crystal, symmetry, method, V/N [Å^3/atom]
CdBi2, "Pnnm, orthorhombic", r²SCAN+rVV10, 30
PbCl2-type BaBrCl, -, r²SCAN+rVV10, 31
TiSn9O20, C2/m, DFT (r2SCAN), 12
ordered MgSn0.5Si0.5As2, "I-4, tetragonal", DFT (r2SCAN), 25